## orthorhombic ZWP, O-site C, defect on 8d at 0.07, 0.35, 0.87, under the growth conditions where it forms most easily
r2SCAN with HSE06 band edges results
formation energy with Fermi level at valence band top (charge +4): -3.26 eV
formation energy with Fermi level at valence band top (charge +3): -1.66 eV
formation energy with Fermi level at valence band top (charge +1): 2.95 eV
formation energy with Fermi level at valence band top (charge 0): 5.74 eV
formation energy with Fermi level at valence band top (charge -1): 9.01 eV
formation energy with Fermi level at valence band top (charge -2): 12.98 eV

## Cd3BeS4 (space group I-42m), F on S's site, in the growth that favours it most
r2SCAN with HSE06 band edges results
remark: further charges may be stable
formation energy with Fermi level at valence band top (charge +1): -0.14 eV
formation energy with Fermi level at valence band top (charge -1): 3.69 eV

## monoclinic In2MoO4(TeO3)2 (space group P2_1/c, monoclinic), vacant In site, Wyck. 4e, frac. coords 0.18 0.74 0.13, defect's lowest-energy growth limit
r2SCAN+rVV10 with HSE06 band edges results
formation energy with Fermi level at valence band top (charge +1): 1.73 eV
formation energy with Fermi level at valence band top (charge 0): 4.13 eV
formation energy with Fermi level at valence band top (charge -1): 5.14 eV
formation energy with Fermi level at valence band top (charge -3): 8.80 eV

## orthorhombic Cd4TeSe3 (space group Pmm2, orthorhombic), Te self-interstitial, at the allowed chemical potentials that minimize its formation energy
r2SCAN+rVV10 with HSE06 band edges results
remark: further charges may be stable
formation energy with Fermi level at valence band top (charge +3): 1.67 eV
formation energy with Fermi level at valence band top (charge +2): 1.09 eV
formation energy with Fermi level at valence band top (charge +1): 1.68 eV
formation energy with Fermi level at valence band top (charge 0): 2.09 eV

## triclinic KNa2P3O9 (space group P-1, triclinic), Na on the K site, at the allowed chemical potentials that minimize its formation energy
r2SCAN with HSE06 band edges results
formation energy with Fermi level at valence band top (charge 0): 0.20 eV

## cubic Sr6ZrO8 (space group Fm-3m, cubic), Sr self-interstitial, at the allowed chemical potentials that minimize its formation energy
r2SCAN with HSE06 band edges results
formation energy with Fermi level at valence band top (charge +2): -7.63 eV

## tetragonal Hf3SiO8 (space group I-42m, tetragonal), Si-site P, at the allowed chemical potentials that minimize its formation energy
r2SCAN with HSE06 band edges results
remark: further charges may be stable
formation energy with Fermi level at valence band top (charge +1): -3.49 eV

## BiCdS2Br (space group C2/m), O on Br's site, in the growth that favours it most
r2SCAN with HSE06 band edges results
formation energy with Fermi level at valence band top (charge +2): 0.56 eV
formation energy with Fermi level at valence band top (charge +1): 1.02 eV
formation energy with Fermi level at valence band top (charge -1): 2.91 eV